DFT results

Q: What does r2SCAN+U give for Mn2W3O8 (P63mc)?
A: The E_form is -1.99 eV/atom.

Task: estimate the HSE result for Y₂O₂Te (No. 15).
Answer: calculated band gap 2.18 eV

Q: What does PBE0 give for ZrPbO₃ (No. 55)?
A: The net magnetic moment μ is 0.00 μB per atom.

Q: What does r2SCAN+U give for V₂BaSi₄O₁₂ (No. 12)?
A: The theoretical density is 3.99 g/cm3 and the energy above the lowest-energy combination of other phases is 101 meV atom⁻¹.

Task: estimate the r²SCAN result for CoErB₄ (No. 65).
Answer: bulk modulus B_0 201 GPa

Task: estimate the r²SCAN result for InLaS₂ (No. 166).
Answer: ε_∞ (r2SCAN) 7.17

Task: estimate the HSE result for stannite ZnCu₂GeSe₄.
Answer: E_form -0.49 eV/atom

Q: What does Boltzmann equation in r2SCAN+rVV10 give for As₂Te₂Se (No. 166) (temperature: 300)?
A: The average phonon broadening relative to mode frequency at room temperature from the BTE with the r2SCAN functional is 11.23 %.

Q: What does r2SCAN+rVV10 give for Rb3LiAg2Si3Te9 (P213)?
A: The theoretical density is 4.30 g/cm3, the energy above the lowest-energy combination of other phases is 97 meV atom⁻¹ and the cohesive energy of the solid is 3.09 eV/atom.

Q: What does r²SCAN give for the (0001) surface of Li3BO (R-3m)?
A: The E_vac − E_F is 2.43 eV.

Q: What does r²SCAN give for TaHfCa₂O₆ (No. 14)?
A: The net magnetic moment μ is 0.00 μB per atom.

Task: estimate the HSE result for HfO2 (P42/nmc).
Answer: HSE06 lattice thermal conductivity in the a direction at room temperature from the phonon BTE 4.32 W m⁻¹ K⁻¹, BTE-calculated LTC along the b axis at room temperature using HSE06 4.32 W m⁻¹ K⁻¹, lattice thermal cond. κ_latt ∥ c (T = 300 K, HSE06, Boltzmann eq.) 3.76 W m⁻¹ K⁻¹, phonon mean free path at 50% cumulative lattice thermal conductivity at room temperature (BTE, HSE06) 1.6 nm, average isotopically pure lattice thermal conductivity at room temperature (BTE, HSE06) 4.14 W m⁻¹ K⁻¹ and Γ_4ph/Γ_total of heat-carrying modes (300 K, BTE, HSE06) 16.0 %
In experiments on HfO2 (phase not stated), the thermal conductivity is 1.7 W/(m K) (298 K, typical insulator ceramic, specific gravity 9.0) and the thermal conductivity is 1.14 W/(m K) (298 to 698 K).

Q: What does AMSET (on r2SCAN's bands) give for AgBO2 (Cc)?
A: The electron drift mobility in the photodiode is 7.8 cm²/(V s) and the mobility μ_p of holes in the photodiode material is 4.3 cm²/(V s).

Task: estimate the r²SCAN result for MnReV₂ (No. 123).
Answer: cell volume per atom 13.5 Å³ per atom

Task: estimate the r²SCAN result for Mg2Si5O12 (Ima2).
Answer: E_form -3.00 eV/atom

Q: What does r²SCAN give for Ta₄InBa₃O₁₂ (No. 229)?
A: The theoretical density is 8.82 g/cm3, the energy above the lowest-energy combination of other phases is 115 meV atom⁻¹, the cohesive energy of the solid is 6.68 eV/atom and the density of states at the Fermi level is 0.21 per eV per atom.